Simulation summary

At the r2SCAN meta-GGA level, TiLiKO3 in Cmcm shows a crystal density of 3.14 g/cm^3, a signed distance to the hull of all other phases (positive above) of 2 meV per atom and an E_coh of 5.37 eV per atom.
According to r2SCAN+rVV10, ZrSi2O6 in C2/c has a volume per atom of 12.7 A^3/atom.
According to r2SCAN meta-GGA, Ir8TaAs23 in Pm has a B0 of 141 GPa.
According to r2SCAN+rVV10, BaBr4 in P-1 has a crystal density of 4.62 g/cm^3, a signed distance to the hull of all other phases (positive above) of 25 meV per atom and an E_coh of 3.14 eV per atom.